DFT results

When a carbon-on-nitrogen substitution (C_N) in H4NF phase I (1 out of 6) is calculated with LAK, the total magnetization of the cell is 1 μB and the largest on-site spin moment is 0.404 μB.

When a titanium-on-antimony substitution (Ti_Sb) in a sheet of Bi1 Sb1 Te3 (1 out of 4) is calculated with PBEsol, the total magnetization of the cell is 0.999 μB and the largest on-site spin moment is 0.615 μB.

We ran r2SCAN on a gallium-on-lead substitution (Ga_Pb) in Cl1 O2 Pb1 Sb1 (Cmcm) (1 out of 6) and found that its total magnetization of the cell is 1 μB and its largest on-site spin moment is 0.196 μB.

We ran revPBE on a neutral F interstitial in theta-Al2O3 (C2/m) (30-atom cell) and found that its total magnetization of the cell is 1 μB and its largest on-site spin moment is 0.229 μB.

We ran optB88-vdW on neutral antisite copper on the indium sublattice (Cu_In) in scandium copper indium oxide (ScCu2InO4) (P-3m1) (32-atom supercell at -1% (0001) epitaxial strain) and found that its total magnetization of the cell is 1.994 μB and its largest on-site spin moment is 0.740 μB.

When a neutral lithium interstitial defect (Li_i) in H6 La1 O6 Y1 (P-6) (supercell size: 28 atoms) is calculated with mBJ, the total magnetization of the cell is 1 μB and the largest on-site spin moment is 0.027 μB.

We ran BLYP on a fluorine-on-oxygen substitution (F_O) (site 4 of 4) in copper gallium tungsten oxide (CuGaW2O8) (P2) (1 out of 16) and found that its total magnetization of the cell is 0.969 μB and its largest on-site spin moment is 0.521 μB.

When Cd substituting for In in a sheet of InGaO2 (25% Cd) is calculated with r2SCAN+D3(BJ) (remark: doubtful), the total magnetization of the cell is 0.125 μB and the largest on-site spin moment is 0.039 μB.